Calculated properties

formula  symmetry  method  formation energy [eV/atom]  lab value
Ag<sub>5</sub>S<sub>3</sub>  C2, #5  r2SCAN+rVV10  -0.09  -
MgTaSbO<sub>6</sub>  Pbcn, #60  r2SCAN+rVV10  -2.59  -
Ti<sub>2</sub>SiN<sub>4</sub>  C2/m, #12  r²SCAN  -1.45  -
ScSnSbS<sub>5</sub>  P2<sub>1</sub>/m, #11  r2SCAN+rVV10  -0.93  -
Sr2SnC3  P-1  r2SCAN+rVV10  -0.40  -
CrFe3As3  C2/m  r2SCAN+rVV10  -0.13  -
ZnNi2ZrO5  P3  r2SCAN+U  -2.12  -
CoF<sub>3</sub>  Pnma, #62  r2SCAN+U  -2.13  CoF3 (R-3c): formation enthalpy -193.8 kcal/mol, or -2.101 eV/atom (298 K)
Co2ZrGe  Fm-3m  r²SCAN  -0.42  -
Sc<sub>3</sub>AsO<sub>6</sub>  P-3m1, #164  r2SCAN+rVV10  -2.97  -
alpha-NiS  P6<sub>3</sub>/mmc, #194  r²SCAN  -0.49  formation enthalpy -92.8 kJ/mol (NiAs type, 298 K)
FeAlB  Pmma, #51  r²SCAN  -0.14  -
Ti<sub>2</sub>MnFeRuCu  P4mm, #99  r²SCAN  -0.35  -
RbCrV<sub>2</sub>O<sub>7</sub>  P2/c, #13  r2SCAN+U  -2.40  -
Bi<sub>2</sub>O<sub>3</sub>  R-3, #148  r²SCAN  -1.11  Bi2O3 (P21/c): formation enthalpy -570.7 kJ/mol, or -1.183 eV/atom (298 K)
Mg<sub>3</sub>(BO<sub>3</sub>)(CO<sub>3</sub>)(OH)  Cm, #8  HSE06  -2.27  -
RbBeSb  I4/mmm, #139  r²SCAN  -0.11  -
Ti<sub>9</sub>Fe<sub>2</sub>Ru<sub>18</sub>B<sub>8</sub>  P4/mbm, #127  r²SCAN  -0.60  -
CoAl<sub>2</sub>Se<sub>4</sub>  P2<sub>1</sub>/m, #11  r2SCAN+rVV10  -0.78  -
Sc<sub>2</sub>Ag<sub>3</sub>Ge<sub>3</sub>  Amm2, #38  r²SCAN  -0.41  -
ScZn2Ga  Cm  r²SCAN  -0.39  -
CuSiO  P1, #1  r²SCAN  -1.46  -
Sc<sub>4</sub>Zr<sub>5</sub>S<sub>9</sub>  P-6m2, #187  r2SCAN+rVV10  -2.00  -
Ga<sub>5</sub>C  I-4m2, #119  r²SCAN  0.42  -
RbAgSnBi<sub>2</sub>  P-3m1, #164  r²SCAN  -0.19  -
Mn2Ni3Si3  Cmcm  r²SCAN  -0.43  -
Ti<sub>3</sub>AuSb<sub>5</sub>  P6<sub>3</sub>/mcm, #193  r2SCAN+rVV10  -0.04  -
SrAg<sub>2</sub>F<sub>8</sub>  P4/mcc, #124  r²SCAN  -2.06  -
MnTe<sub>6</sub>O<sub>13</sub>  R-3, #148  r2SCAN+U  -1.27  -
Mg<sub>3</sub>W<sub>2</sub>H<sub>18</sub>  R-3c, #167  r2SCANh  -0.15  -
Hf3O5  P21/m  r²SCAN  -3.51  -
Ga<sub>2</sub>C  P2<sub>1</sub>/m, #11  r²SCAN  0.08  -